Calculated properties

At the r²SCAN level, the 197Au Mössbauer spectrum of La5Pd5Au2 (C2/m) shows a gold quadrupole splitting Δ of 3.56 mm/s, an EFG V_zz (Au) of 31.6 ×10²¹ V/m² and a η_Q(Au) of 0.62.
According to r²SCAN, the 193Ir Mössbauer parameters of Au2 Ga3 Hf2 Ir1 Zr1 (Amm2, No. 38) has an iridium quadrupole splitting Δ of -1.02 mm/s, an EFG V_zz (Ir) of -6.60 ×10²¹ V/m² and a η_Q(Ir) of 0.20.
At the r²SCAN level, the 193Ir Mössbauer parameters of Ca1 Ir1 N1 Si1 (P4/nmm, No. 129) shows an iridium quadrupole splitting Δ of 5.25 mm/s, an EFG V_zz (Ir) of 34.1 ×10²¹ V/m² and a η_Q(Ir) of 0.00.
According to r²SCAN, the 197Au Mössbauer parameters of Au1 La2 Pd3 Sn4 (P-4m2, No. 115) has a gold quadrupole splitting Δ of -0.72 mm/s, an EFG V_zz (Au) of -6.77 ×10²¹ V/m² and a η_Q(Au) of 0.00.
According to r²SCAN, the 197Au Mössbauer parameters of Au2 Bi1 Pd5 (I4/mmm, No. 139) has a gold quadrupole splitting Δ of 0.26 mm/s, an EFG V_zz (Au) of 2.42 ×10²¹ V/m² and a η_Q(Au) of 0.00.
At the r²SCAN level, the 193Ir Mössbauer spectrum of MgCrIr2 (P4/mmm) shows an iridium quadrupole splitting Δ of 0.09 mm/s.
According to r²SCAN, the 197Au Mössbauer parameters of Al1 Au1 Hf2 (P4/mmm, No. 123) has a gold quadrupole splitting Δ of -1.87 mm/s, an EFG V_zz (Au) of -17.7 ×10²¹ V/m² and a η_Q(Au) of 0.00.
At the r²SCAN level, the 197Au Mössbauer parameters of Au2 Ca5 (C2/c, No. 15) shows a gold quadrupole splitting Δ of 1.10 mm/s, an EFG V_zz (Au) of 9.85 ×10²¹ V/m² and a η_Q(Au) of 0.56.
According to r²SCAN, the 197Au Mössbauer parameters of Au1 Pt5 Zn6 (Cmmm, No. 65) has a gold quadrupole splitting Δ of 2.34 mm/s, an EFG V_zz (Au) of 22.0 ×10²¹ V/m² and a η_Q(Au) of 0.09.
According to r²SCAN, the 193Ir Mössbauer parameters of Ga1 Ir1 Pd1 Ti1 (I-4m2, No. 119) has an iridium quadrupole splitting Δ of -1.24 mm/s, an EFG V_zz (Ir) of -8.04 ×10²¹ V/m² and a η_Q(Ir) of 0.00.
At the r²SCAN level, the 197Au Mössbauer spectrum of MgAuZn4 (Cmcm) shows a gold quadrupole splitting Δ of 1.56 mm/s, an EFG V_zz (Au) of 14.7 ×10²¹ V/m² and a η_Q(Au) of 0.15.
At the r²SCAN level, the 197Au Mössbauer parameters of Au1 Pd1 Zn6 (P4/mmm, No. 123) shows a gold quadrupole splitting Δ of 0.05 mm/s.
At the r²SCAN+rVV10 level, the 193Ir Mössbauer parameters of In6 Ir1 S1 Se2 (P1, No. 1) shows an iridium quadrupole splitting Δ of 2.19 mm/s, an EFG V_zz (Ir) of 13.4 ×10²¹ V/m² and a η_Q(Ir) of 0.59.
At the r²SCAN level, the 193Ir Mössbauer parameters of Ir2 Ru1 Zn1 (P4/mmm, No. 123) shows an iridium quadrupole splitting Δ of 2.00 mm/s, an EFG V_zz (Ir) of 13.0 ×10²¹ V/m² and a η_Q(Ir) of 0.00.
At the r²SCAN level, the 197Au Mössbauer parameters of Au1 Cu3 Zn6 (P21/m, No. 11) shows a gold quadrupole splitting Δ of -0.35 mm/s, an EFG V_zz (Au) of -2.98 ×10²¹ V/m² and a η_Q(Au) of 0.84.
According to r²SCAN, the 197Au Mössbauer spectrum of Ca2Au2In (Immm) has a gold quadrupole splitting Δ of 2.72 mm/s, an EFG V_zz (Au) of 25.0 ×10²¹ V/m² and a η_Q(Au) of 0.38.
At the r²SCAN level, the 197Au Mössbauer parameters of Au2 Cu9 Pd1 (P4/mmm, No. 123) shows a gold quadrupole splitting Δ of -0.11 mm/s.
At the r²SCAN level, the 193Ir Mössbauer spectrum of Ca2NiIrZn (Imm2) shows an iridium quadrupole splitting Δ of -4.03 mm/s, an EFG V_zz (Ir) of -24.7 ×10²¹ V/m² and a η_Q(Ir) of 0.60.
According to r²SCAN, the 197Au Mössbauer parameters of Au2 Sc1 Zn3 (P6/mmm, No. 191) has a gold quadrupole splitting Δ of -0.53 mm/s, an EFG V_zz (Au) of -5.00 ×10²¹ V/m² and a η_Q(Au) of 0.00.
At the r²SCAN level, the 193Ir Mössbauer spectrum of Sr3IrAu (C2/m) shows an iridium quadrupole splitting Δ of 0.96 mm/s, an EFG V_zz (Ir) of 5.72 ×10²¹ V/m² and a η_Q(Ir) of 0.76.
According to r²SCAN, the 197Au Mössbauer parameters of Au1 Mg4 Pt1 (P4/mmm, No. 123) has a gold quadrupole splitting Δ of -0.31 mm/s, an EFG V_zz (Au) of -2.90 ×10²¹ V/m² and a η_Q(Au) of 0.00.
According to r²SCAN, the 197Au Mössbauer parameters of Au1 Ge1 N2 V4 (P-6m2, No. 187) has a gold quadrupole splitting Δ of -2.48 mm/s, an EFG V_zz (Au) of -23.4 ×10²¹ V/m² and a η_Q(Au) of 0.00.
At the r²SCAN level, the 193Ir Mössbauer parameters of Ir1 V11 (Immm, No. 71) shows an iridium quadrupole splitting Δ of 0.16 mm/s.
According to r²SCAN, the 197Au Mössbauer parameters of Au1 Pd4 Zn3 (P4/mmm, No. 123) has a gold quadrupole splitting Δ of -1.03 mm/s, an EFG V_zz (Au) of -9.69 ×10²¹ V/m² and a η_Q(Au) of 0.00.
According to r²SCAN, the 197Au Mössbauer parameters of Au1 Cu1 Ge2 Y2 (P3m1, No. 156) has a gold quadrupole splitting Δ of 3.07 mm/s, an EFG V_zz (Au) of 28.9 ×10²¹ V/m² and a η_Q(Au) of 0.00.
At the r²SCAN level, the 193Ir Mössbauer parameters of In5 Ir1 Zr1 (P4/mmm, No. 123) shows an iridium quadrupole splitting Δ of 0.97 mm/s, an EFG V_zz (Ir) of 6.31 ×10²¹ V/m² and a η_Q(Ir) of 0.00.
At the r²SCAN level, the 193Ir Mössbauer parameters of Ir2 La5 Zn5 (C2/m, No. 12) shows an iridium quadrupole splitting Δ of 4.87 mm/s, an EFG V_zz (Ir) of 31.4 ×10²¹ V/m² and a η_Q(Ir) of 0.18.
According to r²SCAN, the 197Au Mössbauer parameters of Au1 Ca2 Zn3 (Fmmm, No. 69) has a gold quadrupole splitting Δ of 2.80 mm/s, an EFG V_zz (Au) of 26.4 ×10²¹ V/m² and a η_Q(Au) of 0.01.
At the r²SCAN level, the 197Au Mössbauer parameters of Au1 Ba1 Ca1 Zn1 (Amm2, No. 38) shows a gold quadrupole splitting Δ of -1.85 mm/s, an EFG V_zz (Au) of -17.4 ×10²¹ V/m² and a η_Q(Au) of 0.06.
At the r²SCAN level, the 193Ir Mössbauer parameters of Ag1 H6 Ir1 Na2 (P-3m1, No. 164) shows an iridium quadrupole splitting Δ of 1.87 mm/s, an EFG V_zz (Ir) of 12.1 ×10²¹ V/m² and a η_Q(Ir) of 0.00.
At the r²SCAN level, the 197Au Mössbauer parameters of Au2 In1 Pd5 (I4/mmm, No. 139) shows a gold quadrupole splitting Δ of 0.08 mm/s, an EFG V_zz (Au) of 0.74 ×10²¹ V/m² and a η_Q(Au) of 0.00.
According to r²SCAN, the 193Ir Mössbauer parameters of Ir1 Mn1 Ti2 (P4/mmm, No. 123) has an iridium quadrupole splitting Δ of -1.82 mm/s, an EFG V_zz (Ir) of -11.8 ×10²¹ V/m² and a η_Q(Ir) of 0.00.